Pt3Cd (space group Pm-3m)
functional: r2SCAN-L
remark: doubtful
electronic DOS in a window of about ±0.2 eV centered on the Fermi energy: 0.981 states/eV per atom
Fermi velocity averaged over the Fermi surface: 3.977 10⁵ m/s

delafossite RhPdO2
functional: vdW-DF3-opt1
electronic DOS in a window of about ±0.2 eV centered on the Fermi energy: 0.167 states/eV per atom
Fermi velocity averaged over the Fermi surface: 5.264 10⁵ m/s

Sr2TiNbO6 (space group I4/m), +3% axial strain in the [110] direction
functional: DFT (PBEsol)
electronic DOS in a window of about ±0.2 eV centered on the Fermi energy: 0.215 states/eV per atom
strain energy per atom: 9.207 meV per atom
uniaxial stress σ (positive in tension): 7.710 GPa

Cr2Ir (space group Cmcm), [100], [010] shear strain component = +2.25%
functional: BEEF-vdW
electronic DOS in a window of about ±0.2 eV centered on the Fermi energy: 1.251 states/eV per atom
strain energy per atom: 2.900 meV per atom
stress in shear: 3.175 GPa

Ti2N (dititanium nitride) (space group Pmmn), lattice parameters set to Mo2N values
functional: HSEsol
electronic DOS in a window of about ±0.2 eV centered on the Fermi energy: 0.628 states/eV per atom

In4NP2Sb (space group P3m1)
functional: SCAN
electronic DOS in a window of about ±0.2 eV centered on the Fermi energy: 0.102 states/eV per atom

Mo3W2Al (space group P4/mmm)
functional: r2SCAN+SOC
electronic DOS in a window of about ±0.2 eV centered on the Fermi energy: 0.911 states/eV per atom

CaRu2C2 (space group Fddd)
functional: DFT (PBEsol)
electronic DOS in a window of about ±0.2 eV centered on the Fermi energy: 0.196 states/eV per atom
G_VRH: 65.89 GPa
VRH Young's modulus: 178.8 GPa
polycrystalline Poisson's ratio ν (Hill average): 0.357
polycrystalline longitudinal elastic wave velocity v_l: 6.656 km/s
transverse sound velocity v_t of the polycrystalline aggregate: 3.140 km/s

Nb3TiRh2 (space group P4mm), on the lattice of Hf3TiRh2
functional: DFT (LDA)
electronic DOS in a window of about ±0.2 eV centered on the Fermi energy: 1.252 states/eV per atom

Sc2MnAuC (space group P4/mmm), at 2 GPa
functional: DFT (r2SCAN)
remark: not the ground state
electronic DOS in a window of about ±0.2 eV centered on the Fermi energy: 0.408 states/eV per atom
near-E_F spin polarization: 18.43 %
highest spin moment of any atom: 3.224 μ_B

CoAuIn4 (space group P4/mmm)
functional: r2SCAN+rVV10
electronic DOS in a window of about ±0.2 eV centered on the Fermi energy: 0.554 states/eV per atom

TiTa2Ru3 (space group P4/mmm)
functional: DFT (r2SCAN)
electronic DOS in a window of about ±0.2 eV centered on the Fermi energy: 0.870 states/eV per atom